Simulation summary

transition-state theory on r2SCAN+rVV10 gives the reaction C4H9S* → C4H9* + S* at a full inhibitor layer of butanethiol (bound by BuSH → C4H9S* + ½ H2; 5.9 per nm²) on bare Mo(110) slab (surface cell area 1.54 nm²) (remark: this method missed its lab check on layers' densities and losses; a structure isn't fully relaxed; the products may lie far above their lowest places) a log10 of the reverse rate constant in s⁻¹ at 250 °C of 5.1. transition-state theory on r2SCAN+rVV10 gives the reaction HfCp(NMe2)3 → C11H22HfN3* + H* (by C-H scission; HfCp(NMe2)3 = (cyclopentadienyl)tris(dimethylamido)hafnium) at a full inhibitor layer of methanethiol (bound by MeSH → CH3S* + ½ H2; 6.3 per nm²) on bare Ru(0001) slab (10 Pa gas pressure, 1.57 nm² cell) (remark: not checked against measurements; a product has no bond to the surface, and might desorb; an unconfirmed saddle; the inhibitors move aside, over an unknown barrier; with estimated vibrations) a log10 of the reverse rate constant in s⁻¹ at 250 °C of 10.2.